Computed values

formula & symmetry & system & method & remark & result \\
\hline
vanadium mononitride (VN) & P-6m2, no. 187 & Cl interstitial migration, resting state: Cl_N + kicked-out N & r2SCAN & not checked against measurements; the lowest interstitial has a host atom off its site, which may take a high barrier to reach; in the undisturbed crystal it would dissolve less, bind to vacancies much more strongly and perhaps move faster; the small cell strains the interstitial, raising its energy; the small cell strains the saddle, raising its energy; a lower path may have been missed & migration barrier for diffusion in three dimensions (without zero-point energy) 5.26 eV; migration barrier for diffusion in three dimensions (with zero-point energy) 5.24 eV \\
TaN & P-6m2 & Br migration by the interstitial mechanism, at rest Br takes a site of N and pushes that atom out & r²SCAN+rVV10 on rescaled r²SCAN geometries & not checked against measurements; the small cell strains the interstitial, raising its energy; the small cell strains the saddle, raising its energy; a lower path may have been missed; reaching this path from the most stable site may cost more & migration barrier for diffusion in three dimensions (without zero-point energy) 6.07 eV; migration barrier for diffusion in three dimensions (with zero-point energy from r2SCAN) 6.06 eV \\
RuTi & Pm-3m & C migration by the interstitial mechanism & RPBE on rescaled r²SCAN geometries & not checked against measurements & migration barrier for diffusion in three dimensions (without zero-point energy) 1.72 eV; migration barrier for diffusion in three dimensions (with zero-point energy from r2SCAN) 1.68 eV \\
tantalum heminitride (Ta2N) & P-31m, no. 162 & B interstitial migration, resting state: B_N + kicked-out N & r²SCAN+rVV10 on rescaled r²SCAN geometries & not checked against measurements; the lowest interstitial has a host atom off its site, which may take a high barrier to reach; in the undisturbed crystal it would dissolve less, bind to vacancies more strongly and perhaps move faster; reaching this path from the most stable site may cost more & migration barrier for diffusion in three dimensions (without zero-point energy) 3.61 eV; migration barrier for diffusion in three dimensions (with zero-point energy from r2SCAN) 3.55 eV \\